Simulation summary

Calculations on the gas-phase ion-pair formation e⁻ + Zr(NHMe)4 → Zr(NHMe)3⁺ + NHMe⁻ + e⁻ with ωB97M-V//ωB97X-D3(BJ) (remark: not checked against measurements) yield a 0 K thermochemical threshold energy of 8.90 eV.

Calculations on the reaction C2H5* → H* + C2H4(g) (β-hydride elimination; the group's β H atom goes to a surface P atom that is bonded to its site) at the two atoms of one dimer (Ga-C2H5 and bare P) on otherwise clean GaP(001) with the (2×4) mixed-dimer reconstruction (2.36 nm² cell) with transition-state theory on HSE06-D3(BJ)//r2SCAN+rVV10 (remark: not checked against measurements) yield a log10 of the rate constant in s⁻¹ at 400 °C of 5.8, a log10 of the rate constant in s⁻¹ at 550 °C of 7.1 and a log10 of the rate constant in s⁻¹ at 700 °C of 8.1.

Calculations on the reaction P-O + HF → P-F + H-O of one molecule with one P-O bond in BPSG with an atomic ratio B:P:Si = 3:2:14 (modeled as Si28B6P4O75) (at one 1.57 Å bond picked as typical, with the attacked P bonded to 4 O, and the leaving O to 1 P and 1 Si at an angle of 134° to the bond) with r2SCAN on r2SCAN+rVV10 geometries (remark: barely checked against measurements; the glass is a bond-switching model; other bonds change too; probably about 0.2 eV too low, to judge by coupled cluster on molecules; the highest of 2 saddles; the H passes by way of another atom; a higher saddle may lie on the way) yield an energy of the activated complex relative to the free gas and the bare glass of 1.00 eV and a barrier to reaction from the molecule's energetically most favourable state beside the bond of 1.52 eV.

Calculations on the gas-phase dissociation IrO2H⁺ → Ir(O)H + O⁺ with ωB97M-V//ωB97X-D3(BJ) (remark: not checked against measurements) yield a D(0 K) of 8.50 eV.

With RPBE//r2SCAN+rVV10, we obtain for the reaction GeH2(g) + H* → GeH3* (insertion in a surface bond) at a surface Ge atom on H/Ge(111) (1.25 nm² cell) (remark: not checked against measurements) an adsorption energy prior to reaction, negative for binding of -0.31 eV and an energy of the product relative to the separated reactants of -1.76 eV.

With harmonic transition-state theory on rev-vdW-DF2, we obtain for Ta(CH3)Cl* → TaCl* + CH3* on Si-terminated TaSi2(10-12) (remark: this method missed its lab check on barriers) a base-10 logarithm of the forward reaction rate constant in s⁻¹ at 200 °C of 7.8, a base-10 logarithm of the forward reaction rate constant in s⁻¹ at 300 °C of 8.7, a base-10 logarithm of the forward reaction rate constant in s⁻¹ at 400 °C of 9.4 and a log₁₀(k_−1/s⁻¹), reverse step, per site with θ = 1 for each reacting adsorbate, T = 300 °C of 4.7.

Calculations on the reaction Mo(C6H6)2 → Mo(C6H6)* + C6H6 at a full inhibitor layer of acetic acid (bound by AcOH + OH* → C2H3O2* + H2O; 5.4 per nm²), less one molecule per cell, on amorphous Al2O3 surface bearing 7.2 OH groups per nm² (1.11 nm² cell, gas at 10 Pa) with transition-state theory on r2SCAN+rVV10 (remark: not checked against measurements; a lower path may exist; a structure isn't fully relaxed; an unconfirmed saddle; one patch of a glass that a learned potential made; the reference layer relaxed to a lower form; the separated products may be too high; the slab has a lower form; with estimated vibrations) yield a log10 of the site-normalized net reaction rate in s⁻¹ at 150 °C, with competing channels neglected of -23.7, a log10 of the site-normalized net reaction rate in s⁻¹ at 250 °C, with competing channels neglected of -18.5 and a log10 of the site-normalized net reaction rate in s⁻¹ at 350 °C, with competing channels neglected of -15.0.

With r²SCAN, we obtain for a Pb atom occupying a Si lattice site (Pb_Si) in α-quartz SiO2 (space group P3_221) a QTAIM charge of the Pb atom with the defect in the 0 charge state of 2.21 e, a QTAIM charge of the Pb atom with the defect in the -1 charge state of 1.76 e and a QTAIM charge of the Pb atom with the defect in the -2 charge state of 1.40 e.

Calculations on the reaction Si2H6* → SiH3SiH2* + H* on Si-terminated tetragonal MoSi2(112) precovered with 4.0 N(CH3)2 per nm² (1.24 nm² cell) with r2SCAN+rVV10//rev-vdW-DF2 (remark: not checked against measurements) yield a reaction energy E_rxn, non-interacting separate adsorbates of -0.49 eV.

Calculations on N at an interstitial site next to N at an interstitial site (N_i–N_i) in monoclinic HfO2 (space group P2_1/c) (charge +4, Ci symmetry, local vibrational mode: the 3rd highest of 5, shared by the defect's N and N) with r²SCAN (remark: its lab check passed, but had no case like this) yield a harmonic wavenumber shift Δν for double ¹⁵N-for-¹⁴N substitution of the defect's two nitrogen atoms of -22.3 1/cm.

With HSE, we obtain for Ga on Zn's site next to N on O's site in InGaZnO4 (space group P2/m) (Ga and Zn ordered in rows, charge +1, spin 1/2, on the O site with 2 Ga and 2 Zn at a mean 2.03 Å, about Cs symmetry, nucleus: O with 1 Ga at 1.91 Å and 3 In at 2.20 to 2.21 Å, 2.8 Å from the atom with the most spin) a ¹⁷O Fermi contact term of -6.99 MHz, an anisotropic ¹⁷O hyperfine coupling constant b (A∥ = a + 2b) of -5.03 MHz, an electric quadrupole interaction constant eQV_zz/h of O-17 of -1.37 MHz, an EFG asymmetry parameter η of 0.02, a net unpaired spin inside the atomic Voronoi polyhedron of 0.027 electrons and a s contribution to the site's PAW-sphere spin magnetisation of 0.001 electrons.

With GGA-PBEsol, we obtain for O migration by the interstitial mechanism in Pt (space group Fm-3m) (path: the lowest for long-range travel) (remark: this method missed its lab check) a migration energy E_m at ΔV/V_0 = -1.5% (hydrostatic) of 1.612 eV, a migration energy E_m at ΔV/V_0 = +1.5% (hydrostatic) of 1.574 eV, a minimum hopping barrier among orientations at ε_biaxial = -2% in the (111) plane of 1.355 eV, a minimum hopping barrier among orientations at ε_biaxial = +2% in the (111) plane of 1.499 eV, a lowest migration barrier over all orientations with uniaxial stress along [100] giving -1% strain of 1.538 eV and a lowest migration barrier over all orientations with uniaxial stress along [100] giving +1% strain of 1.558 eV.

With r2SCAN+rVV10 on r2SCAN geometries, we obtain for ruthenium interstitial in amorphous Y2Si2O7 (charge +2, mean over cells) (remark: not checked against measurements; a learned potential made the glass) an E_m for migration 10 Å away from the lowest-energy site of 3.38 eV.

With ωB97X-D3(BJ), we obtain for gaseous P(OEt)2⁻ (singlet, anion of: diethoxophosphorus) a zero point energy (ZPE) of 3.837 eV.

With DFT-LDA, we obtain for tetragonal (P42/nmc) Hf0.5Zr0.5O2 with Ga on 9.38% of the cation sites and V on 9.38% of the cation sites (stress-free, one quasi-random Hf13Zr13Ga3V3O64 cell) (remark: the same calculation in r2SCAN+rVV10 missed its lab check; the tetragonal cell is distorted, and is tetragonal only on average) a mean static dielectric constant at fixed strain of 32.8, a lowest principal clamped static permittivity ε^S of 19.4, a median principal value of the static relative permittivity tensor, constant strain of 33.1 and a greatest principal value of the static relative permittivity tensor at zero strain change of 45.8.

Calculations on the gas-phase dissociative ionization e⁻ + AlH(nPr) → AlH + nPr⁺ (rearranged) + 2 e⁻ with B2GP-PLYP-D3(BJ)//ωB97X-D3(BJ) (remark: not checked against measurements) yield a 0 K thermochemical threshold energy of 8.94 eV.

With HSE06//r2SCAN+rVV10, we obtain for a reconstruction of the clean β-phase Ga2O3 (010) face, decorated with 14.6 hydrogen adatoms per nm² (1.37 nm² cell) (remark: a rebuilt layer, which a real surface needn't reach) a surface-modification-induced change in vacuum level relative to the electrostatic potential at the slab center of -1.94 eV.

With LDA + Landauer transport, we obtain for the B20 CoSi(001) / 7.8 N atoms per nm² / B20 CoSi(001) junction (listed from the bottom up, close-packed rows parallel) (remark: the same calculation in r2SCAN missed its lab check on sharp joins of pure metals; an idealized interface; sensitive to the cell, as the crystal has few channels; may not be converged; its magnetic state is unsure; a lower structure may exist) a RA product of 36.0 fΩ m², a mean electron reflection probability of 73.8 % and a ballistic Landauer conductance per unit area of 0.02048 ×10¹⁵ S/m².

Calculations on C on Al's site in YAG (Y3Al5O12) (space group Ia-3d) (on the 24d site with 4 O neighbours at a mean 1.77 Å) with r2SCAN with HSE06 band edges (remark: such peaks were too low in GaN; this method missed its lab check on levels) yield an emission peak energy for radiative hole capture in charge state -1 of 2.02 eV.

With r2SCAN-D4//ωB97X-D3(BJ), we obtain for the Cl-loss channel forming GeBr⁻ in DEA to gaseous GeClBr (remark: not checked against measurements) a 0 K thermochemical threshold energy of 2.60 eV.

With DD-r2SCAN, we obtain for substitutional Cd (Cd_C) in C (space group Fd-3m) (in its lowest form at each charge) a defect relaxation volume in charge state +1 at E_F = E_VBM of 14.8 Å3, a relaxation volume in charge state +1 with the Fermi level at the conduction band minimum of 15.7 Å3, a ∂E^f/∂ε_biax, (001) plane, tensile ε > 0, q = +1, E_F = VBM of -773 meV/% and a strain derivative of the defect formation energy under uniaxial tension along [110], charge state +1, Fermi level at the VBM of -383 meV/%.

With CCSD(T) with measured sublimation enthalpies, we obtain for the reaction 1/2 [RhCl(CO)2]2(g) + 1/4 N2H4(g) → Rh(s) + 2 CO(g) + 1/4 N2(g) + HCl(g) a ΔH_rxn(298 K) of 0.62 eV.

With PBE0-D3(BJ) on r2SCAN+rVV10 geometries, we obtain for one NO molecule in amorphous SiN:H containing 20 at.% hydrogen (modeled as Si44N62H26) (at one cell's bottleneck, in a ring of 9 Si and 9 N atoms, centred 1.69 Å from the nearest atom of the undisturbed glass, closest contact O to H 1.93 Å) (remark: not checked against measurements; the glass is a bond-switching model; the search can miss sites where the gas takes an electron or reacts; for the intact gas, which may also react with the glass; a lower site may be missing) a bottleneck energy of the easiest diffusion path through the glass, relative to the most stable site of 1.08 eV.

With r²SCAN, we obtain for an O atom (bonded to 3 Ga; 2.92 Å from the defect) at interstitial H (charge -1; as a hydroxyl; nearest metals Ga at 2.5 Å, Zn at 2.5 Å, Ga at 2.6 Å, In at 3.0 Å and Zn at 3.4 Å) in non-crystalline In–Ga–Zn oxide with [In]:[Ga]:[Zn] = 1:3:2 (remark: such values missed their lab check; a learned potential made the glass; metals trap two of the electrons, and in HSE06 such forms are almost never as stable as charge +1) a nuclear quadrupole coupling constant C_Q of ¹⁷O of 5.37 MHz and an EFG asymmetry parameter η of 0.34.